First-principles data

Calculations on the (010) surface of Mn5FeCo6 (Cmmm) (6.0 Å film) with PBEsol yield a density of electronic states g(E) within roughly 0.2 eV on either side of the Fermi level of 1.227 states/eV per atom, a spin polarization near the Fermi level of 27.64 % and a largest local spin magnetic moment μ_spin of 3.227 Bohr magnetons.
Calculations on the (001) V2Al3 surface (P4132) (10.0 Å film) with HSEsol yield a density of electronic states g(E) within roughly 0.2 eV on either side of the Fermi level of 0.406 states/eV per atom.
Calculations on the (100) LaVNiP2 surface (I-4m2) (5.7 Å film) with PBEsol yield a density of electronic states g(E) within roughly 0.2 eV on either side of the Fermi level of 0.735 states/eV per atom, a spin polarization near the Fermi level of 29.80 % and a largest local spin magnetic moment μ_spin of 1.625 Bohr magnetons.
Calculations on the (110) Mg3Zn2Sn surface (P4/mmm) (4.7 Å film) with r2SCAN+SOC (remark: doubtful) yield a density of electronic states g(E) within roughly 0.2 eV on either side of the Fermi level of 0.287 states/eV per atom.
With PBEsol, we obtain for the (101) Mn8Co surface (I4/mmm) (6.2 Å film) (remark: doubtful) a density of electronic states g(E) within roughly 0.2 eV on either side of the Fermi level of 1.417 states/eV per atom, a spin polarization near the Fermi level of 7.53 % and a largest local spin magnetic moment μ_spin of 2.794 Bohr magnetons.
Calculations on the (110) La2AgCu surface (Pmc21) (11.0 Å film) with PBEsol yield a density of electronic states g(E) within roughly 0.2 eV on either side of the Fermi level of 1.111 states/eV per atom.
With PBEsol, we obtain for the (110) MgTi2Nb surface (P4/mmm) (4.7 Å film) a density of electronic states g(E) within roughly 0.2 eV on either side of the Fermi level of 1.465 states/eV per atom.
Calculations on the (110) Nb2VW surface (Fm-3m) (9.0 Å film) with r2SCAN yield a density of electronic states g(E) within roughly 0.2 eV on either side of the Fermi level of 1.112 states/eV per atom.
With HISS, we obtain for the (010) Hf3Mo2Pd surface (Cmmm) (13.7 Å film) a density of electronic states g(E) within roughly 0.2 eV on either side of the Fermi level of 0.642 states/eV per atom.
With r2SCAN, we obtain for a (110) film of Sc3GaO (about 13 Å thick (on the ordered crystal's own axes), with Bi for the outermost Sc) a density of electronic states g(E) within roughly 0.2 eV on either side of the Fermi level of 0.397 states/eV per atom.
Calculations on NbW4Mo (C2/m) with HSE06 yield a density of electronic states g(E) within roughly 0.2 eV on either side of the Fermi level of 0.314 states/eV per atom.
Calculations on the (11-20) Ta4SnC2P surface (P-6m2) (8.1 Å film) with WC yield a density of electronic states g(E) within roughly 0.2 eV on either side of the Fermi level of 0.573 states/eV per atom.
Calculations on Au4Al (Cmmm) with HSE06 yield a density of electronic states g(E) within roughly 0.2 eV on either side of the Fermi level of 0.244 states/eV per atom.
With HISS, we obtain for LaGe (lanthanum monogermanide) (Cmcm) a density of electronic states g(E) within roughly 0.2 eV on either side of the Fermi level of 0.525 states/eV per atom.
Calculations on the (100) SrZnRhSn2 surface (P4/nmm) (9.1 Å film) with WC yield a density of electronic states g(E) within roughly 0.2 eV on either side of the Fermi level of 0.559 states/eV per atom.
With PBEsol, we obtain for the (11-20) NiTeS2 surface (R-3m) (3.4 Å film) a density of electronic states g(E) within roughly 0.2 eV on either side of the Fermi level of 0.679 states/eV per atom.
With vdW-DF-cx, we obtain for the (110) MgRuCoSi surface (F-43m) (8.2 Å film) a density of electronic states g(E) within roughly 0.2 eV on either side of the Fermi level of 0.977 states/eV per atom.
With r2SCAN, we obtain for the (11-20) NbCu2 surface (P6/mmm) (6.4 Å film) a density of electronic states g(E) within roughly 0.2 eV on either side of the Fermi level of 0.803 states/eV per atom.
Calculations on WCo5 (P-62m) with r2SCAN yield a density of electronic states g(E) within roughly 0.2 eV on either side of the Fermi level of 0.958 states/eV per atom, a spin polarization near the Fermi level of -39.34 % and a largest local spin magnetic moment μ_spin of 1.550 Bohr magnetons.
With LDA, we obtain for the (110) surface of ScSbSe (P4/nmm) (10.7 Å film) a density of electronic states g(E) within roughly 0.2 eV on either side of the Fermi level of 0.470 states/eV per atom.
With PBEsol, we obtain for the (001) LaIrGe surface (P213) (9.7 Å film) a density of electronic states g(E) within roughly 0.2 eV on either side of the Fermi level of 0.603 states/eV per atom.
With PBEsol, we obtain for BaCa2Mg2Sn2 (R-3m) a density of electronic states g(E) within roughly 0.2 eV on either side of the Fermi level of 0.256 states/eV per atom, a shear modulus (VRH average) of 24.33 GPa, a Young's modulus E in the Hill approximation of 58.54 GPa, an elastic tensor component C11 of 71.61 GPa, an elastic tensor component C12 of 16.34 GPa and an elastic tensor component C13 of 17.54 GPa.
Calculations on the (110) Fe2PtPdNi2 surface (P4/mmm) (3.7 Å film) with r2SCAN yield a density of electronic states g(E) within roughly 0.2 eV on either side of the Fermi level of 0.921 states/eV per atom and a largest local spin magnetic moment μ_spin of 3.317 Bohr magnetons.
With vdW-DF2, we obtain for the (10-10) Ca3AuIn3Ge2 surface (P-62m) (12.7 Å film) a density of electronic states g(E) within roughly 0.2 eV on either side of the Fermi level of 0.366 states/eV per atom.
Calculations on the (010) Sr2Cu surface (Pnma) (4.3 Å film) with HSE06 yield a density of electronic states g(E) within roughly 0.2 eV on either side of the Fermi level of 0.614 states/eV per atom.
With HISS, we obtain for the (010) V5Cu surface (Cmmm) (6.0 Å film) a density of electronic states g(E) within roughly 0.2 eV on either side of the Fermi level of 1.113 states/eV per atom.
With PBEsol, we obtain for the (100) surface of LaRuFeSi2 (I-4m2) (6.2 Å film) a density of electronic states g(E) within roughly 0.2 eV on either side of the Fermi level of 0.750 states/eV per atom, a spin polarization near the Fermi level of -17.52 % and a largest local spin magnetic moment μ_spin of 2.057 Bohr magnetons.
Calculations on RuNi4Al5 (P4/mmm) with r2SCAN yield a density of electronic states g(E) within roughly 0.2 eV on either side of the Fermi level of 0.465 states/eV per atom.
Calculations on the (100) Hf2AlSi2 surface (Immm) (3.8 Å film) with HSE06 (remark: doubtful: the cells may differ in a second way, such as a distortion that only some of them made, so their differences needn't come from the stated change) yield a density of electronic states g(E) within roughly 0.2 eV on either side of the Fermi level of 0.519 states/eV per atom.
Calculations on the (11-20) BaSrPdAl surface (R3m) (11.0 Å film) with LDA yield a density of electronic states g(E) within roughly 0.2 eV on either side of the Fermi level of 0.892 states/eV per atom.
Calculations on Fe2Pt2Ni5 (C2/m) with PBEsol yield a density of electronic states g(E) within roughly 0.2 eV on either side of the Fermi level of 1.106 states/eV per atom, a spin polarization near the Fermi level of -66.76 %, a shear modulus (VRH average) of 88.51 GPa, a Young's modulus E in the Hill approximation of 235.2 GPa, a largest local spin magnetic moment μ_spin of 2.776 Bohr magnetons and a ν (Hill average) of 0.329.
With SOGGA, we obtain for Pd6AgZn2 (Fmmm) a density of electronic states g(E) within roughly 0.2 eV on either side of the Fermi level of 0.571 states/eV per atom.